crystal & system & theory & remark & entropy change of the reaction at 298 K and 1 bar [J/(mol K)] & ZPE contribution to the enthalpy of reaction [kJ/mol] \\
\hline
the gas-phase ligand exchange GaF3 + AlH(CH3)2 → GaHF2 + Al(CH3)2F & - & ωB97X-D3(BJ) & - & 8.6 & 2.3 \\
gas-phase reaction CH3CH2OH + SiF(OSiH3)3 → HF + Si(OSiH3)3(OCH2CH3) & second reactant: a molecular model of a fluoride; surface modeled: silica & ωB97X-D3(BJ) & - & -27.3 & -5.7 \\
SnCl4 + SiH4 → Sn(SiH3)Cl3 + HCl (silylation, gas phase) & - & ωB97X-D3(BJ) & - & 21.1 & -2.3 \\
the gas-phase reaction Ru(C2H5)Cp(CO) + Si(OH)(NH2)3 → RuH(OSi(NH2)3)(C2H5)Cp(CO) & second reactant: a molecular model of a silanol on nitride; surface modeled: silicon nitride & ωB97X-D3(BJ) & a species has a lower, rearranged form & -191.3 & 3.4 \\
gas-phase reaction Hf(N(CH3)2)4 + SiH3NHSiH3 → Hf(N(SiH3)2)(N(CH3)2)3 + HN(CH3)2 & second reactant: a molecular model of an imide bridge; surface modeled: silicon nitride & ωB97X-D3(BJ) & - & -18.1 & 7.8 \\
gas-phase reaction Si(CH3)3(N(CH3)2) + cyclo[OSiH2OSiH2] → Si(CH3)3(OSiH2OSiH2N(CH3)2) & second reactant: a molecular model of a siloxane ring of two Si; surface modeled: silica & ωB97X-D3(BJ) & - & -148.8 & 5.7 \\
gas-phase reaction HF + Si(OH)(OSiH3)3 → H2O + SiF(OSiH3)3 & second reactant: a molecular model of a lone silanol; surface modeled: silica & ωB97X-D3(BJ) & - & -8.9 & 2.5 \\
the gas-phase addition MoO2F2 + SiH4 → MoO(SiH3)(OH)F2 & - & ωB97X-D3(BJ) & - & -118.8 & 9.9 \\
SiHCl3 + CH3 → SiHCl2 + CH3Cl (abstraction, gas phase) & - & ωB97X-D3(BJ) & - & 21.2 & 13.7 \\
the gas-phase oxygen transfer WO3 + CO → WO2 + CO2 & - & ωB97X-D3(BJ) & spin-contaminated & -0.4 & 8.2 \\
gas-phase protolysis Ru(C2H5)Cp(CO)2 + N2H4 → Ru(NH2NH)Cp(CO)2 + C2H6 & - & ωB97X-D3(BJ) & - & -8.9 & -2.9 \\
ligand-exchange pathway from Al(CH3)3 + BH3 to AlH(CH3)2 + BH2CH3 in the gas phase & - & ωB97X-D3(BJ) & - & 23.4 & 2.1 \\
gas-phase silylation Ir(acac)(CO)2 + SiH2Cl2 → Ir(SiHCl2)(CO)2 + Hacac & Hacac: acetylacetone (enol), acac: acetylacetonate & ωB97X-D3(BJ) & - & 36.0 & 2.3 \\
gas-phase abstraction Rh(acac)(cod) + H → Rh(cyclo[CH2CH2CHCHCH2CHCHCH])(acac) + H2 & acac: acetylacetonate, cod: 1,5-cyclooctadiene & ωB97X-D3(BJ) & - & 33.8 & -10.4 \\
gas-phase reaction HfCl4 + Si(CH3)(OSiH3)3 → Hf(CH3)Cl3 + SiCl(OSiH3)3 & second reactant: a molecular model of a methyl; surface modeled: a low-k organosilicate & ωB97X-D3(BJ) & - & 43.2 & -6.6 \\
GeH4 + SiH2 → GeH3SiH3 (insertion, gas phase) & - & ωB97X-D3(BJ) & - & -133.8 & 16.6 \\
gas-phase proton-transfer reaction TaCl5 + CH3OH → Ta(CH3O)Cl4 + HCl & - & ωB97X-D3(BJ) & - & -3.3 & -9.4 \\
gas-phase reaction HfCpCl3 + SiH(NH2)3 → HfHCl3 + Si(NH2)3(cyclo[CHCHCHCHCH]) & second reactant: a molecular model of a hydride on nitride; surface modeled: silicon nitride & ωB97X-D3(BJ) & - & 12.0 & -9.0 \\
gas-phase proton-transfer reaction MoO2Cl2 + H2O2 → MoO2(OOH)Cl + HCl & - & ωB97X-D3(BJ) & - & -15.5 & -9.0 \\
SiHCl3 + Si2H6 → SiH3SiCl3 + SiH4 (silylation, gas phase) & - & ωB97X-D3(BJ) & - & -10.4 & -3.2 \\
WOCl4 + Si2H6 → WO(SiH3)Cl3 + SiH3Cl (silylation, gas phase) & - & ωB97X-D3(BJ) & - & 12.4 & 3.7 \\
ligand-exchange pathway from TiI4 + AlH3 to TiHI3 + AlH2I in the gas phase & - & ωB97X-D3(BJ) & - & 40.4 & 2.4 \\
gas-phase reaction Al(CH3CH(CH3)O)(CH3)2 + SiF(OSiH3)3 → Al(CH3)2F + Si(OSiH3)3(OCH(CH3)2) & second reactant: a molecular model of a fluoride; surface modeled: silica & ωB97X-D3(BJ) & the pair has a much lower bound form, so the molecule may stay on the site instead & -9.0 & 0.0 \\
gas-phase protolysis Pt(MeCp)(CH3)3 + N2H4 → Pt(NH2NH)(MeCp)(CH3)2 + CH4 & - & ωB97X-D3(BJ) & - & -43.9 & -3.5 \\